Calculated properties

formula & space group & case & method & remark & result & measured \\
\hline
Mg2LiAlSe4 & Cm & - & r²SCAN & doubtful & m$_h$* (harmonic average over directions) 1.107 m₀ & - \\
L12 Fe$_3$Pt & - & biaxial ε$_∥$ = +3%, (111) plane & r²SCAN & - & density of states N(E) averaged over approximately E$_F$ ± 0.2 eV 0.598 states/eV per atom; Fermi-surface average of v$_F$ 3.910 10⁵ m/s; spin polarisation near the Fermi level -62.94 %; maximum local spin moment 3.110 Bohr magnetons; strain energy -7.673 meV per atom; direction-averaged in-plane stress σ$_{ip}$ (positive for tension) 1.536 GPa & unstrained Fe3Pt (ordered fcc, Pm-3m): ordered moment 2.7 μB (for Fe) \\
monoclinic K$_2$H$_2$SSe & Pm, #6 & - & r²SCAN & - & m$_h$* (harmonic average over directions) 1.000 m₀ & - \\
ScAl2Si & I-4m2 & - & PBEsol+SOC & - & ΔE$_f$ -0.45 eV/atom & - \\
Hf2TiS6 & P-3m1 & +2% biaxial strain in the (0001) plane & MACE-MPA-0+D3(BJ) (machine-learned potential) & - & volume per atom 21.2 A^3/atom & - \\
alpha2-Ti$_3$Ga & - & - & r²SCAN & - & unit-cell edge length a 5.685 Å; lattice parameter c 4.619 Å; mass density 5.480 g/cm3; mean nearest-neighbor separation 2.784 Å & a = 5.741 Å (D0_19 (Ni3Sn type)) \\
cubic BaSrZrNbO$_6$ & F$\bar{4}$3m, #216 & - & DFT-LDA & - & density of states N(E) averaged over approximately E$_F$ ± 0.2 eV 0.209 states/eV per atom & - \\
CsKNaSb & P-3m1 & - & GGA-PBEsol & - & volume per atom 40.2 A^3/atom & - \\